| Crystal | Symmetry | Case | Functional | Remark | Result |
|---|---|---|---|---|---|
| Ti2C | Fd-3m | -0.8% biaxial strain in the (110) plane | PBEsol | - | electronic density of states near the Fermi level (within about 0.4 eV) 0.525 states/eV per atom; strain energy 1.770 meV atom⁻¹; average in-plane normal stress (+ tensile, − compressive) -2.578 GPa |
| Zr5Hf2N7 | #166 | -2.25% equibiaxial strain in (0001) | PBE | - | electronic density of states near the Fermi level (within about 0.4 eV) 0.320 states/eV per atom; strain energy 17.73 meV atom⁻¹; average in-plane normal stress (+ tensile, − compressive) -10.61 GPa |
| Pd2PtCo3O6 | C2/m | - | r2SCAN | - | electronic density of states near the Fermi level (within about 0.4 eV) 0.158 states/eV per atom |
| ZrHfAs4 | #31 | - | revPBE | - | electronic density of states near the Fermi level (within about 0.4 eV) 0.167 states/eV per atom |
| Mo2TiC3 | #187 | +4.5% equibiaxial strain in (0001) | r2SCAN | - | electronic density of states near the Fermi level (within about 0.4 eV) 0.415 states/eV per atom |
| Re2Ta2SeTe7 | #156 | - | PBEsol | - | electronic density of states near the Fermi level (within about 0.4 eV) 0.724 states/eV per atom |
| Pd8PtFe2Mn | #25 | - | r2SCAN | - | electronic density of states near the Fermi level (within about 0.4 eV) 0.602 states/eV per atom; spin polarization near the Fermi level -32.28 %; largest atomic spin magnetic moment 4.085 μB |
| Ti2WHfO8 | #35 | - | SCAN | doubtful: the average over energy may be far from the value at the Fermi level itself, and can even change the other way | electronic density of states near the Fermi level (within about 0.4 eV) 0.271 states/eV per atom; spin polarization near the Fermi level 68.53 % |
| Al7Co4Rh | #47 | - | PBE | - | electronic density of states near the Fermi level (within about 0.4 eV) 0.643 states/eV per atom |
| CuAgAs2S2 | #31 | +0.5% equibiaxial strain in (001) | LDA | - | electronic density of states near the Fermi level (within about 0.4 eV) 0.090 states/eV per atom |
| TaVCN | P31m | -1.5% uniaxial strain along [11-20] | r2SCAN | - | electronic density of states near the Fermi level (within about 0.4 eV) 0.597 states/eV per atom; strain energy 3.608 meV atom⁻¹; longitudinal stress in uniaxial tension (+) or compression (−) -7.506 GPa |
| W2ReO9 | Cmmm | - | PBE | - | electronic density of states near the Fermi level (within about 0.4 eV) 0.135 states/eV per atom |
| Ti2ZrN3 | P2/m | - | r2SCAN | - | electronic density of states near the Fermi level (within about 0.4 eV) 0.409 states/eV per atom |
| TaTiC | #74 | +2.25% equibiaxial strain in (001) | rSCAN | doubtful: the average over energy may be far from the value at the Fermi level itself, and can even change the other way | electronic density of states near the Fermi level (within about 0.4 eV) 0.567 states/eV per atom |
| Pt2WSi3 | #26 | - | LDA | - | electronic density of states near the Fermi level (within about 0.4 eV) 0.212 states/eV per atom |
| Ti2ReMoS8 | P3m1 | +2.25% shear strain between [11-20] and [1-100] | PBE+D3(BJ) | doubtful | electronic density of states near the Fermi level (within about 0.4 eV) 0.339 states/eV per atom; spin polarization near the Fermi level 8.63 % |